When ScIr2Ga7 (I4/mmm, tetragonal) is calculated with DFT (r2SCAN), the calculated density is 8.94 g/cm3, the energy above the convex hull of competing phases is 49 meV per atom, the atomization energy per atom is 4.32 eV atom⁻¹ and the DOS at the Fermi level is 0.44 per eV per atom. When the In4As3S(112) surface (I-42m, tetragonal) is calculated with r²SCAN+rVV10, the E_surf is 0.6 J/m2. We ran r²SCANh on Mg24Al15SbN32 (P1) and found that its computed E_gap with SO coupling is 2.47 eV, its calculated density is 3.30 g/cm3 and its energy above the convex hull of competing phases is 150 meV per atom. When Dy3Co3Zn (Cmcm, orthorhombic) is calculated with r²SCAN+rVV10 (remark: 4f levels left out), the computed band-gap energy is 0.0 eV. We ran band alignment in G0W0 (on r²SCAN's bands) on the BiGaO3(010) surface (Pcca, orthorhombic) (remark: about 1.7 eV less on a face of like energy) and found that its G0W0 conduction band offset relative to GaAs for the most stable surface is 1.79 eV. When La2I2Br (R-3m, rhombohedral) is calculated with r²SCAN+rVV10, the formation enthalpy is -1.6 eV atom⁻¹. We ran r²SCAN+rVV10 on Hg3Bi4Sb2 (P-1, triclinic) and found that its magnetic moment is 0.0 μB/atom. We ran DFT (r2SCAN) on Nb18Si6C5P (C2/m, monoclinic) (no spin) and found that its calculated density is 7.23 g/cm3, its atomization energy per atom is 6.85 eV atom⁻¹ and its DOS at the Fermi level is 0.43 per eV per atom.